Q: What does DFT (PBEsol) give for K2YBiSeS3 (space group Pm) (remark: doubtful)?
A: The mh* (harmonic average over directions) is 0.600 m_0.

Q: What does r²SCAN+SOC give for Zn2GeSiSb4 (space group I-42m, tetragonal)?
A: The density of states N(E) averaged over approximately EF ± 0.2 eV is 0.061 states/eV per atom.

Q: What does SevenNet-l3i5 (machine-learned potential) give for MgLa2HfO6 (space group R-3) (remark: without LO-TO splitting)?
A: The maximum zone-center phonon frequency (no LO-TO splitting) is 684 cm^-1.

Task: estimate the DFT (PBEsol) result for TiNbN (space group P4/nmm, tetragonal).
Answer: V/N 13 Å3/atom

Q: What does hybrid DFT (HSE06) give for CrSc5 (space group Cmmm, orthorhombic) (remark: not the ground state)?
A: The magnetization M is 0.1 Bohr magnetons per atom.

Task: estimate the DFT (PBEsol) result for Ba2CN2BrI (space group Cm).
Answer: Debye temperature (elastic) 145.6 K

Task: estimate the PBEsol+DMFT result for PdSn (space group P63/mmc).
Answer: maximum dynamically screened moment of a d shell in the paramagnetic state 0.021 μB, maximum instantaneous local moment of a d shell 0.712 μB and quasiparticle mass enhancement 1.020

Q: What does mBEEF give for SnPdAg2 (space group P4/mmm, tetragonal)?
A: The calculated E_gap is 0.0 eV.

Task: estimate the WC result for GeSi3 (space group P-4m2, tetragonal).
Answer: calculated min. direct gap 0.535 eV

Q: What does PET-OMAD-S (machine-learned potential) give for In3GaPAs3 (space group R3m)?
A: The V/N is 26 Å3/atom.

Q: What does PET-MAD-S 1.6 (machine-learned potential) give for InScY2N4 (space group P4mm, tetragonal) (ε_biax = -2% in the (001) plane)?
A: The V/N is 13 Å3/atom.

Task: estimate the hybrid DFT (HSE06) result for BaZrSi2O7 (space group C2) (on the lattice of SrZrSi2O7).
Answer: calculated E_gap 6.2 eV

Task: estimate the DFT (r2SCAN) result for Ag3Pd5 (space group Cmmm, orthorhombic) (uniaxial [010] strain of +1.6%, laterally clamped).
Answer: lowest zone-center optical phonon frequency (negative if imaginary) 84.70 cm^-1

Task: estimate the HSE06+D3 result for chlorotrifluoromethane (space group Cmc21, orthorhombic) (under 8 GPa pressure).
Answer: largest F–ligand distance in the first coordination shell 1.330 Å and volume change -29.98 %

Task: estimate the MACE-MPA-0+D3(BJ) (machine-learned potential) result for SnZrTiS6 (space group Cm, monoclinic) (ε_biax = -0.8% in the (001) plane).
Answer: lowest zone-center optical phonon frequency (negative if imaginary) 49.89 cm^-1

Q: What does PBEsol+D3 give for Au2Sr4AsP (space group P2/m, monoclinic) (remark: doubtful: it includes the strain energy of another functional's geometry)?
A: The formation enthalpy is -0.8 eV atom⁻¹.